Calculated properties

According to r2SCAN+rVV10, diffusion of the Co self-interstitial in bulk B20 CoSi (remark: the same calculation in r2SCAN missed its lab check; not relaxed in its magnetic state) has a barrier to migration of 1.41 eV.
At the r2SCAN-D4/SMD//B3LYP-D4 level, the aqueous reaction HCl + In(OH)2(NH2)(H2O) → NH3 + InCl(OH)2(H2O) (undissociated molecules at 1 mol/L in pure water, no explicit solvent) (remark: checked against only a few measurements) shows a Δ$_r$G(25 °C) of -55.3 kJ/mol.
According to HSE06 band edges on the r2SCAN+rVV10 line-up, a shorted capacitor of tetragonal (P4mm) PbTiO3 (001) between Pd(001) electrodes (16 cation planes thick, ending in TiO2 below and PbO above, fcc Pd strained to fit the film, abrupt single-domain model, polarized away from the top interface) (remark: this method missed its lab check; carriers spilled into the film in r2SCAN+rVV10, so barriers and fields reflect a pinned band edge, not the interface) has an electron barrier Φ$_e$ at the interface with negative bound polarization charge of 1.89 eV, an electron Schottky barrier height with polarization pointing toward the interface of 0.47 eV, a p-type SBH (polarization away from the interface) of 0.94 eV and a hole barrier Φ$_h$ at the interface with positive bound polarization charge of 2.37 eV.
According to RPBE//rev-vdW-DF2, SiICH$_3$ adsorbed on the (10$\bar{1}$2) facet of NbSi$_2$ with Si as the terminating layer (remark: the same calculation in rev-vdW-DF2 missed its lab check; some starts fell apart, so it may be short-lived) has a formation energy relative to CH$_4$(g), SiH$_4$(g), HI(g) and H$_2$(g) of -0.37 eV.
At the B3LYP-D4/C-PCM with no outer waters level, the [Ni(C$_2$O$_4$)$_2$(H$_2$O)$_2$]²⁻ anion in water (octahedral, triplet, ligand bound by 4 carboxyl O; ligand, in any protonation state: oxalate) shows a min. Ni–O bond length (ligand carboxyl O) of 2.040 angstrom, a length of the longest nickel–carboxyl oxygen bond of 2.059 angstrom and a r(Ni–O$_{water}$) of 2.143 angstrom.
According to r2SCAN + T-matrix and Boltzmann transport, Te substituting for Sb (TeSb) in AlSb (F$\bar{4}$3m) (+1 charge state, 1 × 10²⁰ defects per cm³, at 300 K within the relaxation time approximation, excluding scattering by free carriers) (remark: this method missed its lab check on dopants that give free carriers; the defect's scattering is probably a little low) has a phonon frequency at 50% cumulative lattice thermal conductivity of 1.8 THz and a phonon mean free path at 50% cumulative thermal conductivity of 270 nm.
At the RPBE//rev-vdW-DF2 level, a (101)-oriented WSi$_2$ surface (I4/mmm) (outer planes as cut: W/Si/Si/W at depths of 0.0/1.0/2.0/3.0 Å, axes: 3.2 × 3.2 × 7.9 Å) (remark: not checked against measurements) shows a surface energy per unit area (at mid-range chemical potentials) of 3.71 J m⁻².
At the vdW-DF2 level, N$_2$H$_4$ on θ = 0.5 ML O (threefold hollows, 2×1) on W(110) (molecular adsorbate, areal density 0.88 nm⁻²) shows a closest bonding distance of adsorbate N to surface W of 2.39 angstrom.
At the r2SCAN+rVV10 level, (La, Nb) co-doped monoclinic HfO$_2$ (P21/c) with 6.25% La and 6.25% Nb on the cation sites (fully relaxed Hf$_{28}$La$_2$Nb$_2$O$_{64}$ supercell, one special quasi-random structure) (remark: not checked against measurements) shows a polycrystalline bulk modulus in the Hill approximation of 160 GPa and a G$_H$ of 91 GPa.
At the RPBE + transition-state theory with a kT/h prefactor level, O vacancy close to the GaN(0001)/Al$_2$O$_3$ interface (2.7 Å into the amorphous Al2O3 from interface 1, the Ga face, (0001), of GaN against Al2O3, total charge 0, reaction: the O vacancy + H2 → 2 H on its cations) (remark: one path at one site in one model; not checked against measurements) shows a log10(k$_{reverse}$ [s⁻¹]) at 125 °C, incl. ZPE of -9.5 and a log10(k$_{reverse}$ [s⁻¹]) at 400 °C, incl. ZPE of -0.1.
According to r2SCAN+rVV10//rev-vdW-DF2, N$_2$H$_4$* → NH$_2$NH* + H* on Rh(111) precovered with 4.0 Cl/nm² (A = 1.01 nm²) (remark: the same calculation in rev-vdW-DF2 missed its lab check on clean surfaces' barriers; any barrier to entering the layer is left out; the slab's lower magnetic state isn't used) has a transition-state energy referenced to the vapour-phase reactant of -0.79 eV.
At the ωB97M-V//PBE0-D3(BJ) level, the gas-phase reaction GaMe2(acac) → GaMe2 + acac (acac: acetylacetonato) (remark: not checked against measurements) shows a reaction enthalpy for bond cleavage at 298 K of 453.1 kJ/mol, a Gibbs free energy of reaction at 298 K and 1 bar of 390 kJ/mol, a Gibbs free energy of reaction at 500 K and 1 bar of 347 kJ/mol and a Gibbs free energy of reaction at 700 K and 1 bar of 304 kJ/mol.
According to scalar-relativistic LDA, a pair of neutral F and Al atoms in vacuum (lowest potential curve found, separated-atom asymptote set to zero) (remark: not checked against measurements) has a pair interaction energy at an interatomic distance of 0.8 Å of 73.75 eV, a pair interaction energy at an interatomic distance of 0.9 Å of 39.54 eV, a pair interaction energy at an interatomic distance of 1 Å of 18.68 eV, a pair interaction energy at an interatomic distance of 1.1 Å of 6.464 eV, a pair interaction energy at an interatomic distance of 1.2 Å of -0.540 eV and a pair interaction energy at an interatomic distance of 1.3 Å of -4.449 eV.
According to rev-vdW-DF2//r2SCAN+rVV10, the etch step (*Si)SiF3 + HF(g) + NH3(g) → *SiH + NH3(g) + SiF4(g) (HF breaking the last Si-Si back bond, with NH3 as the proton's relay; once the site has reacted with 2 HF) on H-Si(110) surface with each top Si atom singly terminated (in-plane cell area of 1.25 nm²) (remark: not checked against measurements; may include the relief of strain in an etched pit) has a ΔE (separated reactants → separated products) of -2.44 eV, an energy of the adsorbed products relative to the separated reactants of -2.82 eV and a total desorption energy of the two gaseous products of 0.38 eV.
According to r2SCAN+rVV10 with HSE06 band edges, Hf substituting for W (HfW) in 2H-WSe$_2$ (P6$_3$/mmc) (remark: such peaks were too low in GaN) has a luminescence band maximum for radiative capture of a hole by the defect with charge -2 of 0.76 eV.
At the ωB97M-V//ωB97X-D3(BJ) level, the gas-phase ion-pair formation e⁻ + Mo(tBu)F5 → Mo(tBu)F4⁺ (as loosely held pieces) + F⁻ + e⁻ (remark: not checked against measurements) shows a 0 K thermochemical threshold energy of 7.75 eV.
According to r2SCAN, the Ni vacancy on Al/Ni-terminated D513 Ni2Al3(01-11) (without reconstruction, thermodynamically most stable termination) (remark: this method missed its lab check on pure metals' adatoms; a lower path may exist; this ideal face wouldn't be stable in equilibrium) has a migration barrier across [100] of 2.72 eV.
At the ωB97X-D3(BJ) level, gaseous SnMe2Et⁺ (singlet, cation of: ethyldimethyltin) shows a ZPVE of 3.745 eV.
According to RPBE//rev-vdW-DF2, the reaction 7/3 AlH3(N(CH3)3)(g) + 1/4 [CuCl]4(g) → CuAl2(s) + 1/3 AlCl3(g) + 7/3 N(CH3)3(g) + 7/2 H2(g) (remark: this method missed its lab check, putting depositions too far uphill) has an electronic energy of reaction of -1.84 eV, a free energy of reaction, ΔG$_r$, at 200 °C and a partial pressure of 1 bar for each gas of -3.95 eV, a free energy of reaction, ΔG$_r$, at 300 °C and a partial pressure of 1 bar for each gas of -4.36 eV and a free energy of reaction, ΔG$_r$, at 400 °C and a partial pressure of 1 bar for each gas of -4.77 eV.
According to PBE0-D3(BJ)//ωB97X-D3(BJ), dissociative electron ionisation of an isolated SiCl$_2$(NH$_2$)$_2$ molecule into SiCl(NH$_2$)$_2$⁺, atomic chlorine and 2 outgoing electrons (remark: not checked against measurements) has a 0 K thermochemical threshold energy of 11.09 eV.
At the RPBE//rev-vdW-DF2 level, the reaction Co(tmeda)Cl2* + Al(CH3)3* → Co(tmeda)Cl* + Al(CH3)3Cl* on Al/Co-terminated CoAl(110) (tmeda: tetramethylethylenediamine) (remark: this method puts whole depositions too far uphill; may include the slab's own magnetism) shows a reaction energy at infinite separation of the adsorbed species of -0.54 eV.
According to scalar-relativistic LDA, a pair of neutral O and Zr atoms in vacuum (vs. E$_{cm}$, classical scattering on the repulsive part of V(r), lowest state found) (remark: not checked against measurements) has a momentum-transfer cross section at 100 eV of 2.50 Å², a momentum-transfer cross section at 300 eV of 1.57 Å², a momentum-transfer cross section at 1000 eV of 0.782 Å² and a momentum-transfer cross section at 3000 eV of 0.350 Å².
At the optB88-vdW//rev-vdW-DF2 level, SiCl$_3$ transfer from adsorbed cyclo[C(CH$_2$CH$_3$)(SiCl$_3$)CHCHCHCH] to the Ru/Si-terminated (110) surface of CsCl-type RuSi to leave adsorbed EtCp (remark: not checked against measurements) shows a reaction energy at infinite separation of the adsorbed species of -1.41 eV.
At the r2SCAN+rVV10 level, Hf$_{0.5}$Zr$_{0.5}$O$_2$ in the polar orthorhombic Pca2_1 phase ((111) film, -1% biaxial strain, one Hf$_{16}$Zr$_{16}$O$_{64}$ SQS, lowest-barrier unconstrained switching path found, 32 f.u.) shows a cell volume per cation at the saddle point of 33.37 Å^3 and a calculated energy band gap (at the transition state) of 4.66 eV.